Computed values

Task: estimate the PBE result for Sc2Zn3Sb4 [P-43m, cubic] (P = 1 GPa).
Answer: theoretical band gap 0.58 eV

Q: What does PBE0@PBE give for strontium zirconate [P4mm, tetragonal] (P = 3 GPa)?
A: The theoretical band gap is 5.98 eV.